{"compound": "RhGa/Ge(111) metal-semiconductor junction", "method": "r2SCAN with HSE06 band edges", "remark": "this method failed its lab check", "n-type Schottky barrier height [eV]": 0.71, "p-type Schottky barrier height [eV]": -0.06}
{"compound": "VNi2Ga on N-terminated diamond(001)", "method": "r2SCAN with HSE06 band edges", "remark": "this method failed its lab check", "n-type Schottky barrier height [eV]": 3.48, "p-type Schottky barrier height [eV]": 1.82}
{"compound": "film of Os(0001) on WO3(−101)", "method": "r2SCAN+rVV10 with HSE06 band edges", "n-type Schottky barrier height [eV]": 0.09}
{"compound": "GdSi/3C-SiC(100) metal-semiconductor junction", "method": "r2SCAN with HSE06 band edges", "remark": "this method failed its lab check; 4f levels left out", "n-type Schottky barrier height [eV]": 0.50, "p-type Schottky barrier height [eV]": 1.73}
{"compound": "Nb3Pt/c-BN(001) metal-semiconductor junction", "method": "r2SCAN with HSE06 band edges", "remark": "this method failed its lab check", "n-type Schottky barrier height [eV]": 3.62, "p-type Schottky barrier height [eV]": 2.16}
{"compound": "Cd/AlN(000-1) metal-semiconductor junction", "method": "r2SCAN with HSE06 band edges", "remark": "this method failed its lab check", "n-type Schottky barrier height [eV]": 3.84, "p-type Schottky barrier height [eV]": 1.77}
{"compound": "Fe/InP(100) metal-semiconductor junction", "method": "r2SCAN with HSE06 band edges", "remark": "this method failed a lab check: a barrier's change between two contacts on one III–V crystal; this method failed a lab check: a barrier's change between two nitrides or other such compounds on Si or Ge", "n-type Schottky barrier height [eV]": 0.30, "p-type Schottky barrier height [eV]": 1.04, "observed": "Fe on InP: Schottky barrier for electrons = 0.55 eV ((110) face, 300 K, n-type, chemically etched surface, I-V)"}
{"compound": "Pt-for-Au substitution at the interface of an Au(001) film on β-phase Ga2O3(100)", "system": "areal density 2.83 × 10¹⁴ cm⁻²", "method": "r²SCAN", "remark": "an idealized interface; this method failed its lab check on Si and Ge", "n-type SBH [eV]": 0.18, "Schottky barrier height to p-type material, φBp [eV]": 2.85}
{"compound": "NiBi2/ZnO(000-1) metal-semiconductor junction", "method": "r2SCAN with HSE06 band edges", "remark": "this method failed its lab check", "n-type Schottky barrier height [eV]": 0.96, "p-type Schottky barrier height [eV]": 1.54}
{"compound": "P6/mmm NbAu2(11-20) on I41/amd HfSiO4(101)", "method": "r2SCAN+rVV10 with HSE06 band edges", "remark": "this method failed a lab check: a barrier's change between two metals on one substrate", "n-type Schottky barrier height [eV]": 3.55, "p-type Schottky barrier height [eV]": 3.74}
{"compound": "Pt(111) on Sr-ended SrZrO3(101) (orthorhombic perovskite structure)", "method": "r2SCAN+rVV10 with HSE06 band edges", "n-type Schottky barrier height [eV]": 2.51}
{"compound": "NiTe2(0001)/WSe2(0001)", "method": "r2SCAN+rVV10 with HSE06 band edges", "remark": "this method failed a lab check: a barrier's change between two metals on one substrate", "n-type Schottky barrier height [eV]": 0.88, "p-type Schottky barrier height [eV]": 0.53}
{"compound": "VIr3/H-terminated diamond(111) metal-semiconductor junction", "method": "r2SCAN with HSE06 band edges", "remark": "this method failed its lab check", "n-type Schottky barrier height [eV]": 4.55, "p-type Schottky barrier height [eV]": 0.74}
{"compound": "Ta(110)/Sr2TiO4(001)", "method": "r2SCAN+rVV10 with HSE06 band edges", "remark": "this method failed a lab check: a barrier's change between two metals on one substrate", "n-type Schottky barrier height [eV]": -0.09, "p-type Schottky barrier height [eV]": 3.63}
{"compound": "K(111)/hexagonal BN(0001)", "method": "r2SCAN+rVV10 with HSE06 band edges", "remark": "this method failed a lab check: a barrier's change between two metals on one substrate", "n-type Schottky barrier height [eV]": 0.53, "p-type Schottky barrier height [eV]": 4.99}
{"compound": "Ni3Si/Si(110) metal-semiconductor junction, with Al segregated at the interface", "method": "r2SCAN with HSE06 band edges", "remark": "this method failed its lab check", "n-type Schottky barrier height [eV]": 0.50, "p-type Schottky barrier height [eV]": 0.62}
{"compound": "Ta2AlC(0001)/ZrMo2O8(001)", "method": "r2SCAN+rVV10 with HSE06 band edges", "remark": "this method failed a lab check: a barrier's change between two metals on one substrate", "n-type Schottky barrier height [eV]": 0.38, "p-type Schottky barrier height [eV]": 3.95}
{"compound": "film of Zr(0001) on MgO(001)", "method": "r2SCAN+rVV10 with HSE06 band edges", "n-type Schottky barrier height [eV]": 2.10}
{"compound": "Ir(111) on BeO(10−10) (wurtzite structure)", "method": "r2SCAN+rVV10 with HSE06 band edges", "n-type Schottky barrier height [eV]": 5.96}
{"compound": "Sr/AlAs(001) metal-semiconductor junction", "method": "r2SCAN with HSE06 band edges", "remark": "this method failed a lab check: a barrier's change between two contacts on one III–V crystal; this method failed a lab check: a barrier's change between two nitrides or other such compounds on Si or Ge", "n-type Schottky barrier height [eV]": 0.53, "p-type Schottky barrier height [eV]": 1.46}
{"compound": "Te_Si substitutional impurity at the NiSi2(111)∥Si(111) interface, type-B orientation", "system": "areal density 1.95 × 10¹⁴ cm⁻²", "method": "HSE", "remark": "an idealized interface; the same calculation in r2SCAN failed its lab check", "n-type SBH [eV]": 0.29, "Schottky barrier height to p-type material, φBp [eV]": 0.86}
{"compound": "Pd2B/Si(100) metal-semiconductor junction", "method": "r2SCAN with HSE06 band edges", "remark": "this method failed its lab check", "n-type Schottky barrier height [eV]": 0.59, "p-type Schottky barrier height [eV]": 0.53}
{"compound": "a-Si2Ta2O9/4H-SiC insulator-semiconductor interface", "method": "r2SCAN with hybrid band edges", "remark": "a learned potential made the glass; this method failed a lab check: barrier for electrons", "Ec(Si2Ta2O9) - Ec(4H-SiC) [eV]": 1.037}
{"compound": "CoSi/6H-SiC(000-1) metal-semiconductor junction", "method": "r2SCAN with HSE06 band edges", "remark": "this method failed its lab check", "n-type Schottky barrier height [eV]": 1.06, "p-type Schottky barrier height [eV]": 1.85, "observed": "CoSi on SiC (α): Schottky barrier for electrons = 1.05 eV (n-type, polycrystalline silicide contact)"}